{"compound": "amorphous indium gallium zinc oxide with an atomic ratio of In:Ga:Zn = 2:2:1", "system": "O atom (bonded to 1 In, 2 Ga and 1 Zn; 3.75 Å from the defect) at interstitial H (charge +1; as a hydroxyl; nearest metals Zn at 2.4 Å, Zn at 2.4 Å, In at 2.7 Å, In at 3.4 Å and Ga at 3.5 Å)", "method": "r2SCAN", "remark": "not checked against measurements; a learned potential made the glass; without the cell's charged background, about 0.2 eV higher per unit of positive charge; with the core hole its sign may differ", "initial-state contribution to the O 1s binding energy shift from the average over O atoms in the defect-free film [eV]": 0.82, "initial-state ΔBE(O 1s) vs. the same atom without the defect [eV]": 0.20}
{"compound": "gas-phase reaction TiCp2Cl2 → TiCp2Cl + Cl", "method": "PBE0-D3(BJ)", "bond dissociation enthalpy (BDE) at 298 K [kJ/mol]": 299.4, "ΔS_rxn at 298 K and 1 bar [J/(mol K)]": 149}
{"compound": "InP (space group F-43m) doped with 3.1×10²⁰ cm⁻³ Bi occupying 1.56% of the P sublattice", "system": "periodic impurity array (q = 0), undoped r2SCAN+rVV10 latt. params., w/o SOC", "method": "TASK on r2SCAN geometries", "remark": "not checked against measurements", "CB velocity ratio (doped/undoped, corrected for zone folding, at the E_F expected for 1 e⁻ per dopant)": 1.01, "fraction of spectral weight remaining in the unfolded conduction band at the one-electron-per-dopant filling level [%]": 98, "Bi contribution to the conduction band at the energy reached by filling it with one electron per dopant [%]": 0.4, "projection of the pristine host conduction band onto the atom the dopant replaces, at the Fermi energy assuming one electron per dopant [%]": 0.7}
{"compound": "hexagonal Al₅W", "space_group": "P6₃22, no. 182", "system": "W self-interstitial (Wᵢ)", "method": "PBEsol", "remark": "the same calculation in r2SCAN missed its lab check on diffusion in compounds; its lowest form is W on Al's site plus Al interstitial; a lower path may exist; may depend on the cell's size", "in-plane migration energy E_m (⊥ c) [eV]": 1.14, "basal-plane diffusion activation energy Q, E_f + E_m, stoichiometric composition at 300 °C [eV]": 6.93, "saddle-point energy relative to the unreconstructed defect, in the basal plane [eV]": 0.34, "E_m along c [eV]": 1.14, "activation energy for diffusion along c (formation + migration), stoichiometric crystal at 300 °C [eV]": 6.93, "activation energy for c-axis migration, measured from the lowest-lying metastable configuration on the path [eV]": 0.83}
{"compound": "gaseous WO2(NMe2)2⁺", "system": "doublet, cation of: bis(dimethylamido)dioxotungsten", "method": "ωB97X-D3(BJ)", "zero-point energy [eV]": 4.628}
{"compound": "B1-phase GaN with Sc occupying 4.17% of cation sites", "system": "relaxed lattice parameters and positions (zero stress), one Ga₄₆Sc₂N₄₈ SQS, no configurational averaging", "method": "r2SCAN+rVV10", "effective coordination number (ECN) of Ga": 6.0, "mean bond length of gallium atoms [angstrom]": 2.108, "effective coordination number (ECN) of Sc": 6.0, "mean bond length of scandium atoms [angstrom]": 2.183, "effective coordination number (ECN) of N": 6.0, "mean bond length of nitrogen atoms [angstrom]": 2.110}
{"compound": "H-terminated Si(100)-(2×1) (one H per dimer atom) vs. a-SiO₂ (4.1 OH/nm²)", "system": "initial uptake of Mo(CO)6 with no inhibitor, precursor pressure at the surface 10 Pa", "method": "transition-state theory on ωB97M-V//r2SCAN+rVV10 (no better than guessing on published processes)", "remark": "r2SCAN+rVV10 missed its lab check on sticking probabilities; first steps on ideal surfaces, not a film's selectivity; one patch of a glass that a learned potential made; the slab has a lower form; this approach missed its lab check on selectivity", "log10 of the uptake rate on H-terminated Si normalized to that on SiO₂ at 150 °C": -6.6, "log10 of the uptake rate on H-terminated Si normalized to that on SiO₂ at 250 °C": -5.1, "log10 of the uptake rate on H-terminated Si normalized to that on SiO₂ at 350 °C": -4.1}
{"compound": "anatase TiO2 with 3 Te for Ti in 8 formula units", "system": "one quasi-random cell, stress-free, space group P1, the ideal anatase cell's axes a ≤ b, single domain at 0 K and fixed strain", "method": "PBEsol", "remark": "the same calculation in r2SCAN+rVV10 missed its lab check; the anatase cell is partly reconstructed; the cell is polar, so this may be a frozen ferroelectric's response", "lowest eigenvalue of ε(0)": 22.2, "intermediate principal static dielectric constant": 30.0, "ε_static (largest eigenvalue)": 51.6}
{"compound": "gas-phase reaction Te(tBu)2 + HF → Te(tBu)F + isobutane", "method": "transition-state theory on r2SCAN-D4//PBE0-D3(BJ)", "remark": "not checked against measurements; the barrier from the reactants' complex may be much higher", "log10 of the pseudo-first-order rate constant in s⁻¹ at 100 Pa of co-reactant and 200 °C": -15.4, "log10 of the pseudo-first-order rate constant in s⁻¹ at 100 Pa of co-reactant and 300 °C": -12.2, "log10 of the pseudo-first-order rate constant in s⁻¹ at 100 Pa of co-reactant and 400 °C": -9.9}
{"compound": "a-SiO₂ (4.1 OH/nm²)", "system": "(1,3-cyclohexadiene)(p-cymene)ruthenium adsorbed on a full inhibitor layer of bis(dimethylamino)dimethylsilane (bound by SiMe2(NMe2)2 + H* → SiC4H12N* + C2H7N; 2.1 per nm²), 1.45 nm² supercell", "method": "transition-state theory on ωB97M-V//r2SCAN+rVV10", "remark": "not checked against measurements; one patch of a glass that a learned potential made; the slab has a lower form; with estimated vibrations", "E_a(molecular desorption, 250 °C) in the Arrhenius rate law [eV]": 0.97, "decadic logarithm of the molecular desorption rate constant in s⁻¹ at 150 °C": 7.4, "decadic logarithm of the molecular desorption rate constant in s⁻¹ at 250 °C": 9.6, "decadic logarithm of the molecular desorption rate constant in s⁻¹ at 350 °C": 11.1}
{"compound": "hydroxylated alpha-phase Al₂O₃ (0001) with 15.3 × 10¹⁴ bridging OH groups per cm²", "system": "C atom (in CH3AlCl; bonded to 3 H and Al) of the adsorbed product of the step O-H* + AlMe2Cl → O-AlMeCl* + CH4, at a coverage of 0.73/nm²", "method": "HSE06 ΔSCF on r2SCAN+rVV10 geometries", "remark": "not checked against measurements; the product may have lower forms", "C 1s XPS chemical shift vs. gas-phase Al(CH3)2Cl (its C bonded to 3 H and Al) [eV]": -2.71}
{"compound": "gas-phase reaction GeCl3(OAc) → GeCl3 + OAc", "method": "PBE0-D3(BJ)", "shortest Ge-O distance to the leaving ligand in the reactant [angstrom]": 1.789, "d_max(Ge-O) to the leaving ligand in the reactant [angstrom]": 2.784, "total Wiberg-Mayer bond order to the leaving ligand": 0.73, "relaxed force constant of the dissociating bond [N/m]": 312, "Bader fragment charge of the leaving ligand before dissociation [e]": -0.62, "ΔE_elec for dissociation into unrelaxed fragments [kJ/mol]": 373}
{"compound": "AlMe3 adsorbed on a free monolayer of MoS2", "system": "molecular adsorbate, areal density 0.72 nm⁻²", "method": "RPA@PBEsol//r2SCAN+rVV10", "remark": "not checked against measurements; counts from the monomer, though the vapour can be largely dimers", "adsorption energy, negative when adsorption is favourable [eV]": -0.40}
{"compound": "Janus 2H MoSSe monolayer (no substrate) with substitutional Ta_Mo", "method": "HSE06", "remark": "the spin is unsure; such sites, shapes and spins missed their lab check", "N_↑ − N_↓ (q = +1) [μ_B]": 2}
{"compound": "Si3Ge (P-4m2) with Sb on 2.08% of the Si sites (7.5×10²⁰ cm⁻³)", "system": "ordered alloy, periodic array of neutral dopants, site beside 2 Si and 2 Ge, at the undoped r2SCAN lattice, site symmetry mm2, no spin-orbit coupling", "method": "r2SCAN", "remark": "the same calculation in HSE06 missed its lab check; another form is close in energy, and other methods may prefer it", "m*_opt (undoped host, rigid bands, same electron concentration) [m₀]": 0.444, "unscreened ħω_p (undoped host, rigid bands, same electron concentration) [eV]": 1.53}
{"compound": "GaAs", "space_group": "F-43m", "system": "in biaxial tension in (100), equal strains in the plane, free along its normal", "method": "r2SCAN", "remark": "on a k-mesh that may miss the band edges", "theoretical band gap at 21.1% biaxial strain [eV]": 0.00, "theoretical band gap at 22% biaxial strain [eV]": 0.00, "theoretical band gap at 22.5% biaxial strain [eV]": 0.00, "theoretical band gap at 23% biaxial strain [eV]": 0.00}
{"compound": "the gas-phase ion-pair formation e⁻ + CF3CHFCHF2 → CF3CHFCHF⁺ + F⁻ + e⁻", "system": "parent molecule: 1,1,1,2,3,3-hexafluoropropane", "method": "ωB97M-V//ωB97X-D3(BJ)", "remark": "not checked against measurements", "thermochemical threshold at 0 K [eV]": 10.57}
{"compound": "the reaction Mo(CH2CHCHCH2)3(g) + 3 chd(g) → Mo(s) + 3 cyclo[CH2CH2CH2CH2CHCH](g) + 3 CH2CHCCH(g)", "system": "chd: 1,3-cyclohexadiene", "method": "rev-vdW-DF2", "remark": "this method missed its lab check, putting depositions too far uphill", "ΔE_el for the reaction [eV]": 2.82, "ΔG at 200 °C with each gas at 1 bar [eV]": 0.62, "ΔG at 300 °C with each gas at 1 bar [eV]": 0.19, "ΔG at 400 °C with each gas at 1 bar [eV]": -0.24}
{"compound": "CH₃NC(CH₃)O on Ru(101̄1)", "method": "rev-vdW-DF2", "nearest surface Ru distance from adsorbate N [angstrom]": 2.10, "nearest surface Ru distance from adsorbate C [angstrom]": 2.32, "nearest surface Ru distance from adsorbate O [angstrom]": 2.10, "largest C-N bond length inside the adsorbate [angstrom]": 1.47, "intramolecular C–C bond length of the adsorbed species [angstrom]": 1.51, "C–O bond distance in the adsorbate [angstrom]": 1.36}
{"compound": "gas-phase reaction Cu(hfac)(vtms) → Cu(vtms) + hfac", "system": "hfac: hexafluoroacetylacetonate, vtms: vinyltrimethylsilane, SiC5H12", "method": "optB88-vdW//PBE0-D3(BJ)", "remark": "not checked against measurements", "enthalpy of reaction at 298 K [kJ/mol]": 485.7}
{"compound": "orthorhombic titanium disilicide", "space_group": "Fddd, no. 70", "system": "(110) face, outer planes as cut: Si2/Ti2/Si2/Si2 at depths of 0.0/0.7/1.4/2.1 Å, axes: 4.8 × 8.3 × 8.5 Å", "method": "r2SCAN+rVV10//rev-vdW-DF2", "remark": "not checked against measurements", "specific surface energy [J/m2]": 2.55}
{"compound": "a single Cu adatom at an A step (with a square microfacet), with Mg in every second site of its edge, of Cu(111)", "method": "PBEsol", "remark": "the same calculation in r2SCAN+rVV10 missed its lab check on metal adatoms; the adatom is metastable, as it's lower once it enters or rearranges the surface; the added element's arrangement is assumed", "E_ad at the lower side of the step edge (isolated-atom reference, negative = stable) [eV]": -3.705}
{"compound": "initially bare TiN(100), then modified (N replaced by 3 Cl: 1.4 per nm²)", "system": "recoil ejection of Cl from the surface, kick along the outward normal to the Cl atom, which has 4 Cl-Ti bonds to the surface and lies 0.95 Å below the highest atom, 0.71 nm² cell at 0 K", "method": "PBEsol on r2SCAN geometries", "remark": "not checked against measurements", "single-point removal energy of neutral Cl with no geometry optimization [eV]": 4.78}
{"compound": "an adlayer of atomic H on Si-terminated ZrSi2(021) (axes c < a < b)", "system": "0.92 nm² cell", "method": "rev-vdW-DF2", "remark": "not checked against measurements; at best metastable in rev-vdW-DF2", "adlayer formation energy per adsorbate at 21.8/nm², with gas-phase H₂ as the reference state [eV]": -0.08}